Calculated properties

1. initially bare Mo(100), after adsorbing 5.1 H per nm², removal of one surface atom as Mo(g), 0.79 nm² cell: rev-vdW-DF2//r2SCAN+rVV10 (remark: not checked against measurements; a rebuilt layer, which a real surface needn't reach; an upper bound; r2SCAN+rVV10's magnetism here may be an artefact) lowest-energy removal cost among the sites examined, any ligands taken off the surface 7.20 eV
2. wurtzite ZnO(10-10) bearing 11.9 F per nm² after fluorination, surface Zn atom (bonded to 2 O and 2 F, and to O of the adsorbate; 2.6 Å below the adsorbate-free surface's top heavy atom) beside intact adsorbed acetic acid, adsorbed at an areal density of 0.75/nm²: PBEsol ΔSCF on r2SCAN+rVV10 geometries (remark: its lab check passed, but had no case like this; the surface is metastable, as it has a lower form) zinc 2p3/2 core-electron binding energy shift (ΔCEBE) from the same level in the substrate 0.40 eV
3. gaseous V(OH)(OEt)3, name: triethoxo(hydroxo)vanadium: G0W0@ωB97X-D3(BJ)//ωB97X-D3(BJ) (remark: not checked against measurements) E<sub>B</sub> of occupied level 19 (numbered from the HOMO, degenerate levels grouped) 23.9 eV, E<sub>B</sub> of occupied level 20 (numbered from the HOMO, degenerate levels grouped) 30.0 eV
4. HfZrO4 (Pc), F on O's site next to Ti on Hf's site, polar orthorhombic phase, Hf and Zr in alternate (001) planes, charge +2, spin 1/2, on the O site with 1 Hf and 2 Zr at a mean 2.11 Å, about C1 symmetry, nucleus: O with 1 Ti at 1.88 Å, 1 Zr at 2.28 Å and 1 Hf at 2.53 Å, 2.22 Å from the atom with the most spin: DD-PBE0 on HSE06 geometries isotropic hyperfine interaction with the oxygen-17 nucleus -47.4 MHz, ¹⁷O anisotropic HFCC A<sub>aniso</sub> (A∥ = A<sub>iso</sub> + 2A_aniso) -63.7 MHz, ¹⁷O quadrupolar coupling constant C<sub>Q</sub> -5.63 MHz, N↑ − N↓ in the atom's Voronoi cell 0.401 electrons
5. hydroxylated monoclinic HfO<sub>2</sub> (-111) facet with 2.3 terminal OH and 2.3 μ-OH groups per nm², N atom (in C4H12N2Sn; bonded to 2 C and Sn) of the adsorbed product of the step O-H* + O-Sn(NMe2)3* → (O)2Sn(NMe2)2* + HNMe2 (earlier: Sn(NMe2)4 binds at O-H and loses NMe2 as HNMe2), adsorbed at an areal density of 0.76/nm²: PBEsol ΔSCF on r2SCAN+rVV10 geometries (remark: not checked against measurements; the product may have lower forms) N 1s core-level shift relative to N bonded to 2 C and Sn in gas-phase Sn(NMe2)4 0.12 eV
6. NiCp(NO) adsorbed on Al/Ni-terminated NiAl(110) precovered with 3.0 (Cp) per nm², 1.64 nm² cell: RPBE//rev-vdW-DF2 (remark: the same calculation in rev-vdW-DF2 missed its lab check on clean surfaces; the clean surface's cell may differ in width) adsorption energy difference from the bare surface (positive if weaker) 1.04 eV
7. bond scission in AlH(CH<sub>3</sub>)<sub>2</sub>* to give AlH(CH<sub>3</sub>)* and CH<sub>3</sub>* on Al-terminated Al<sub>3</sub>Ti(110) with a pre-existing Br adlayer of 8.6 atoms per nm², simulation cell of 1.4 nm² in the surface plane: r2SCAN+rVV10//rev-vdW-DF2 (remark: the same calculation in rev-vdW-DF2 missed its lab check on clean surfaces' barriers; the layer has a lower arrangement that the search missed; the barrier may be far too high, as the path may not begin at the reactant's lowest pose; the surface itself rearranges; counts from the reactant's rearranged layer; may include a further rebuilding of the surface; only an estimate, as no saddle converged) transition-state energy referenced to the vapour-phase reactant 0.51 eV
8. unsupported 6-cation-layer (100) slab cleaved from ferroelectric o-ZrO<sub>2</sub> (Pca21), polar axis c, 1×2 cell, bare, doped with 1 La for Zr and 1 F for O per 51 Å² cell, dopants in the middle layers: r2SCAN+rVV10 (remark: not checked against measurements) La substitution energy, hexagonal La<sub>2</sub>O<sub>3</sub> and HF consumed and monoclinic ZrO<sub>2</sub> and H<sub>2</sub>O produced -0.335 eV per La, magnitude of the dopant-induced change in the vacuum potential step across the slab 0.28 eV
9. surface step Al(C<sub>2</sub>H<sub>5</sub>)F<sub>2</sub>* → AlF<sub>2</sub>* + C<sub>2</sub>H<sub>5</sub>* on Al-terminated ZrAl<sub>3</sub>(110) with the D0₂₃ structure: rev-vdW-DF2 (remark: this method missed its lab check) activation energy (E<sub>a</sub>) relative to the adsorbed reactant state 0.47 eV, transition-state energy referenced to the vapour-phase reactant -1.60 eV
10. V_O defect in the interface region of a-La<sub>2</sub>O<sub>3</sub> on a-HfO<sub>2</sub>, at a depth of 3.2 Å in amorphous HfO<sub>2</sub> from interface 1, 4-fold coordinated by Hf: HSE06 (remark: one site in one model; a metastable level; the glass itself may hold the carrier; the defect moves or rebonds away from this site; not converged with the cell's size; a lower structure may be missing; this method missed its lab check; includes rebonding) vertical transition level relative to the a-La<sub>2</sub>O<sub>3</sub> valence band maximum, q = +1 → +2 1.85 eV, total mass-weighted displacement, +2/+1 14.9 amu^½ Å
11. aqueous [CuF(H<sub>2</sub>O)<sub>5</sub>]²⁺ + e⁻ = [CuF(H<sub>2</sub>O)<sub>5</sub>]⁺: ωB97M-V/C-PCM//B3LYP-D4 with no outer waters and a literature proton hydration energy (remark: the same calculation in ωB97M-V/SMD missed its lab check) standard electrode potential vs SHE 3.84 V
12. amorphous 4:1:1 indium-gallium-zinc oxide, O atom (bonded to 3 In at 2.12 to 2.21 Å), non-defective cell, melt-quench realization 6: HSE06 on r2SCAN geometries (remark: such values missed their lab check; a learned potential made the glass) ¹⁷O quadrupole coupling C_Q (eQV_zz/h) 2.19 MHz
13. alpha-GaN, (B<sub>Ga</sub> + V<sub>N</sub>) complex, charge +1, C3v symmetry, local vibrational mode: the 2nd highest of 5, mostly of atoms other than the defect's B: RPBE at r2SCAN's lattice harmonic wavenumber ν̃ 807 cm⁻¹
14. clean β-Si<sub>3</sub>N<sub>4</sub>(0001) slab, band of the antisymmetric C-H stretch of CH3 bonded to Si (the higher in wavenumber of 2 such; 2 modes per cell) at the reacting site after the step SiMe3(NMe2) → SiMe3* + NMe2*, lateral cell size 1.5 nm²: rev-vdW-DF2 (remark: not checked against measurements; the product may have lower forms) per-cell infrared absorption intensity for light polarized normal to the surface 2.8 km/mol
15. Si(100)-(2×1) with 0.5 ML OH and 0.5 ML H (one of each on every dimer, OH all on one side of the row), band of the bend of OH bonded to Si (one mode per cell) at the reacting site after the step O-H* + Hf(NEtMe)4 → O-Hf(NEtMe)3* + HNEtMe, lateral cell size 1.2 nm²: r2SCAN+rVV10 (remark: the product may have lower forms) participation of the named motion in the band 64 %
16. the aqueous equilibrium [Bi(HSO4)(H2O)7]²⁺ ⇌ [Bi(SO4)(H2O)6]⁺ + H2O + H⁺, ligand, in any protonation state: sulfate: r2SCAN-D4/SMD//B3LYP-D4 with 12 explicit outer waters (remark: the same calculation in ωB97M-V/SMD missed its lab check; the method's mean absolute error on like measurements is 2.6 log units) acidity constant pK_a at 25 °C -5.8
17. amorphous In-Ga-Zn oxide (In:Ga:Zn = 3:2:1), O atom (bonded to 1 In, 1 Ga and 2 Zn; 2.82 Å from the defect) at interstitial H (charge +1; as a hydroxyl; nearest metals Zn at 2.4 Å, Ga at 2.5 Å, Zn at 2.5 Å, In at 2.9 Å and In at 3.1 Å): r²SCAN (remark: such values missed their lab check; a learned potential made the glass) ¹⁷O quadrupole coupling C_Q (eQV_zz/h) -3.05 MHz, electric field gradient asymmetry parameter 0.81
18. gaseous MnCp(CO)(OH2)⁻, quartet, in loosely held pieces, anion of: aqua(carbonyl)(cyclopentadienyl)manganese: ωB97X-D3(BJ) zero-point energy 3.099 eV
19. wet-chemical scission of the gallium silicate model compound Ga(OH)<sub>2</sub>(H<sub>2</sub>O)–OSi(OH)<sub>3</sub> at its Ga–O bond by aqueous H<sub>2</sub>O<sub>2</sub> along a pathway that conserves the O–O bond, pathway with the entering group first bound to the metal, at 1 M etchant with 3 more explicit waters: ωB97M-V/SMD//B3LYP-D4 (remark: this method missed its lab check; includes the metal's uptake of water; the metal may hold too few waters; forms with a further bridge, which can be much lower, were left out) ΔG of INT3 vs. separated reactants (bond intact, new ligand other than H2O on the metal, 25 °C) 19.2 kJ/mol, ΔG(TS4) vs. separated reactants (Ga–O cleavage, 25 °C) 37.2 kJ/mol, ΔG(separated reactants → product complex) at 25 °C 14.8 kJ/mol
20. Ag diffusion along the coincidence interface of Cu(111) with two sheets of graphene, near-coincidence match of 12:13 surface cells, in-plane rotation 16.1°, misfit accommodated by straining graphene -1.5% and -1.5%: r2SCAN+rVV10 (remark: the same calculation in r2SCAN missed its lab check; an idealized interface) migration energy of the Ag–vacancy pair on Cu sites along [-101] 0.74 eV, migration energy of the Ag–vacancy pair on Cu sites along [1-21] 0.74 eV, Ag interstitial/interstitialcy migration energy, [-101] direction 0.73 eV, Ag interstitial/interstitialcy migration energy, [1-21] direction 0.73 eV
21. monoclinic ZrO<sub>2</sub>, N<sub>i</sub> center, total magnetic moment 1 μB for q = -2 and 0 μB for q = -3: r²SCAN (remark: one charge is never the lowest (negative U); the host also self-traps holes; such energies were too low in their lab check) vertical emission energy for radiative hole capture at charge state -3 0.68 eV, vertical photoionization energy for hole emission from charge state -2 3.80 eV
22. cubic RhAl (Pm-3m), La<sub>Rh</sub> center, chemical-potential range limited by precipitation of the pure elements or by vacancies forming spontaneously, without other compounds as competing phases: optB86b-vdW on r2SCAN geometries (remark: not checked against measurements; may not be converged with the cell's size) solution energy of La under Rh-rich conditions, relative to bulk La 5.73 eV, solution energy of La under Al-rich conditions, relative to bulk La 4.00 eV
23. N on O's site near the interface of amorphous HfO2 on amorphous InGa3Zn2O8, 5.5 Å into the amorphous HfO2 from interface 1, at a site bonded to 4 Hf: HSE06 (remark: one site in one model; a metastable level; this method missed its lab check) E<sub>t</sub> − E<sub>v</sub> (0/-1), a-InGa<sub>3</sub>Zn<sub>2</sub>O<sub>8</sub> 2.46 eV, E<sub>C</sub> − E<sub>t</sub> (0/-1, a-InGa<sub>3</sub>Zn<sub>2</sub>O<sub>8</sub>) 0.40 eV, E<sub>t</sub> − E<sub>v</sub> (0/-1), a-HfO<sub>2</sub> 1.94 eV, E<sub>C</sub> − E<sub>t</sub> (0/-1, a-HfO<sub>2</sub>) 3.61 eV
24. Al<sub>2</sub>O<sub>3</sub> layer on the (0001) surface of GaN, N atom (bonded to 3 Ga at 1.92 to 1.93 Å; 2.2 Å from the defect's centre; 6.1 Å into the GaN from the interface at the N face (000-1) of GaN) at a Ga vacancy (charge 0; spin moment 3 μB; 6.1 Å into the GaN from the interface at the Ga face (0001) of GaN) in a stack: r2SCAN ΔSCF on HSE06 geometries (remark: atoms' shifts narrowly missed their lab check; one small model of the interface; the glass has partly ordered; the mean of any spin-split line) N 1s CLS vs. the mean BE in the defect-free GaN interior -1.21 eV